Calculated properties

bare monoclinic-phase HfO2 (001) substrate, Hf atom (bonded to 4 N, and to 2 O of the surface) of intact adsorbed Hf(NMe2)4, at a coverage of 0.95/nm² by PBEsol ΔSCF on r2SCAN+rVV10 geometries (remark: its lab check passed, but had no case like this; the surface is metastable, as it has a lower form; partly dissociated, with a bond stretched by over 18%; includes a rearrangement of the slab; less sure for a transition metal in a compound) → core-level Hf 4f7/2 binding-energy shift (relative to the substrate's own line) -1.00 eV